First-principles data

OFR2 gives Sn substituting for Au in purple plague (AuAl2) (space group Fm-3m) (5% Sn) an electronic DOS in a window of about ±0.4 eV centered on the Fermi energy of 0.284 states/eV per atom.
PBEsol predicts that MgNiTb (space group Cmcm) has a unit-cell edge length a of 3.549 Å, a unit cell dimension b of 17.43 Å, a unit-cell parameter c of 3.945 Å, a volumetric mass density of 6.585 g cm⁻³, an average nearest-neighbour interatomic distance of 2.670 Å and a separation of the closest pair of atoms of 2.519 Å.